Simulation summary

Task: estimate the r2SCAN+rVV10 result for the reaction [C5H4N]* + Ru(tmm)(CO)3 → [C5H4N]Ru(tmm)(CO)2* + CO (Ru(tmm)(CO)3 = tricarbonyl(trimethylenemethane)ruthenium) at a full inhibitor layer of pyridine (bound by pyridine → C5H4N* + ½ H2; 4.5 per nm²) on bare TiN(100) (1.78 nm² cell) (remark: not checked against measurements; from a constrained structure, not a true saddle).
Answer: transition-state energy (relative to the separated reactants) 6.30 eV

Task: estimate the rev-vdW-DF2//r2SCAN+rVV10 result for the reaction RuCpEt(CO)2 → C9H9O2Ru* + H* (by C-H scission; RuCpEt(CO)2 = dicarbonyl(cyclopentadienyl)(ethyl)ruthenium) at a full inhibitor layer of acetylacetone (enol) (bound by Hacac → C5H7O2* + ½ H2; 2.5 per nm²) on pristine Ru(0001) (1.57 nm² cell) (remark: not checked against measurements; the inhibitors move aside, over an unknown barrier).
Answer: transition-state energy (relative to the separated reactants) 0.66 eV, activation barrier (from the adsorbed state) 1.36 eV, shift of the transition-state energy by the inhibitor (inhibited less uninhibited surface, each at its best site) 3.19 eV and reaction energy (from the separated reactants to the adsorbed products) 0.12 eV

Q: What does r2SCAN+rVV10 give for the reaction [C11H19O2]* + Mo(CO)6 → [C11H19O2]Mo(CO)5* + CO at a full inhibitor layer of 2,2,6,6-tetramethyl-3,5-heptanedione (enol) (bound by Hthd + NH2* → C11H19O2* + NH3; 1.7 per nm²), less one molecule per cell, on a-Si3N4 slab terminated by NH2 (4.3 nm⁻²) and NH (4.3 nm⁻²) (1.16 nm² cell) (remark: not checked against measurements; its edge-sharing tetrahedra may be unusually reactive; one patch of a glass that a learned potential made; the reference layer relaxed to a lower form; the slab has a lower form)?
A: The transition-state energy (relative to the separated reactants) is 1.01 eV, the activation barrier (from the adsorbed state) is 1.67 eV, the reaction energy (from the separated reactants to the adsorbed products) is 0.42 eV and the reaction energy (from the separated reactants to the separated products) is 0.73 eV.

Task: estimate the rev-vdW-DF2//r2SCAN+rVV10 result for the reaction O-H* + MoO2Cl2 → O-MoO2Cl* + HCl at a full inhibitor layer of pivalic acid (bound by tBuCOOH + OH* → C5H9O2* + H2O; 3.6 per nm²), less one molecule per cell, on amorphous Al2O3 surface bearing 7.2 OH groups per nm² (1.11 nm² cell) (remark: not checked against measurements; from a constrained structure, not a true saddle; one patch of a glass that a learned potential made; the slab has a lower form; the true top may be higher).
Answer: transition-state energy (relative to the separated reactants) 0.06 eV and activation barrier (from the adsorbed state) 0.93 eV

Q: What does optB88-vdW//r2SCAN+rVV10 give for the reaction Hf(NMe2)4 → C8H23HfN4* + H* (by C-H scission; Hf(NMe2)4 = tetrakis(dimethylamido)hafnium) at a full inhibitor layer of trimethylamine (bound by NMe3 → C3H8N* + ½ H2; 3.4 per nm²) on bare W(110) (1.48 nm² cell) (remark: not checked against measurements; an unconfirmed saddle; the inhibitors move aside, over an unknown barrier)?
A: The transition-state energy (relative to the separated reactants) is 0.26 eV, the activation barrier (from the adsorbed state) is 1.12 eV and the shift of the transition-state energy by the inhibitor (inhibited less uninhibited surface, each at its best site) is 3.19 eV.

Task: estimate the r2SCAN+rVV10 result for the reaction O-H* + Ru(chd)(CO)3 → O-Ru(CO)3(chd·H)* (Ru(chd)(CO)3 = tricarbonyl(1,3-cyclohexadiene)ruthenium) at a full inhibitor layer of butylphosphonic acid (bound by BuPO3H2 + OH* → PC4H10O3* + H2O; 3.4 per nm²), less one molecule per cell, on amorphous SiO2 surface bearing 4.1 OH groups per nm² (1.45 nm² cell) (remark: not checked against measurements; one patch of a glass that a learned potential made; the slab has a lower form).
Answer: transition-state energy (relative to the separated reactants) 1.84 eV, activation barrier (from the adsorbed state) 2.68 eV, shift of the transition-state energy by the inhibitor (inhibited less uninhibited surface, each at its best site) 1.92 eV and reaction energy (from the separated reactants to the adsorbed products) 0.55 eV

Task: estimate the ωB97M-V//r2SCAN+rVV10 result for the reaction Hf(NMe2)4 → HfC8H24N4(H)* (in which the surface's O-H bond parts, with what it took from the surface in brackets; Hf(NMe2)4 = tetrakis(dimethylamido)hafnium) at a full inhibitor layer of chlorotrimethylsilane (bound by SiMe3Cl + H* → SiC3H9* + HCl; 2.5 per nm²) on amorphous HfO2 surface bearing 6.7 OH groups per nm² (1.19 nm² cell) (remark: not checked against measurements; one patch of a glass that a learned potential made).
Answer: transition-state energy (relative to the separated reactants) -0.51 eV, activation barrier (from the adsorbed state) 0.55 eV and shift of the transition-state energy by the inhibitor (inhibited less uninhibited surface, each at its best site) 2.13 eV

Q: What does rev-vdW-DF2 on r2SCAN+rVV10 geometries give for the reaction Si-CH3 + HBr → Si-Br + CH4 of one molecule with one Si-CH3 bond in hydrogenated amorphous SiCN with 39 atomic percent hydrogen (simulated as Si36N22C28H54) (at one 1.87 Å bond picked as typical, with the attacked Si bonded to 1 H and 3 C, and the leaving C to 3 H and 1 Si at angles of 105°, 113° and 114° to the bond) (remark: barely checked against measurements; the glass is a bond-switching model; probably about 0.2 eV too low, to judge by coupled cluster on molecules; a higher saddle may lie on the way)?
A: The transition-state energy (relative to the free gas and the empty glass) is 0.94 eV and the activation barrier (from the molecule's lowest state beside the bond) is 1.03 eV.